Simulation summary

homogeneous gas-phase ligand-transfer reaction [Ni(allyl)(Cp)] + GeH4 → [NiH(Cp)] + GeH3CH2CHCH2
functional: ωB97X-D3(BJ)
activation entropy ΔS‡ at 298 K and 1 bar (triplet pathway, relative to isolated reactants): -139.5 J/(mol K)
ΔZPE‡ relative to separated reactants (triplet path): 2.8 kJ mol⁻¹